Computed values

compound, space group, system, method, closest O-Al contact [Å]
Al (aluminium), Fm-3m, "interstitial O paired with Mg substituting for Al, 3.34 Å pair in a 108-site cell, 2 host atoms common to both first shells, O–Al coordination number 4", r²SCAN, 1.87